Compound	Space group	System	Method	Result
CSi2	P-3m1	-	PBEsol	a 3.197 Å; unit cell dimension c 8.644 Å; theoretical density 2.959 g/cc; mean nearest-neighbour (NN) spacing 1.909 Å; min. internuclear distance 1.893 Å
ZrTi3S5O3	Amm2	-	PBEsol	average volume per atom 17.0 Å³ per atom
Si3Ge2C3	Fmm2	(110) surface, 4.7 Å thick	vdW-DF-cx	E_vac − E_VBM 4.43 eV
aluminium arsenide	-	(110) surface, 6.0 Å thick	CHGNet 0.3.0 (machine-learned potential)	surface formation energy 0.45 J/m2